DFT results

Crystal & Symmetry & Case & Theory & Remark & Result \\
\hline
Zr3Ru2NiGa3 & #189 & - & PBEsol & - & formation energy -0.65 eV/atom \\
Ca4Sb2N & - & (100) thin film, around 10 Å in thickness, indices relative to the ordered structure's axes & HSE06 & doubtful: this k-mesh is coarse for a metal & workfunction 4.17 eV \\
Y6GeTe3Se2 & #12 & bromine at the tellurium position (Br_Te) (site 1 of 2), 1 out of 9 & PBEsol & - & DOS near E_F (about ±0.4 eV) 0.413 states/eV per atom \\
LaCu2GaGe & P4/nmm & (100) surface, 4.2 Å film & r2SCAN & - & workfunction 3.90 eV \\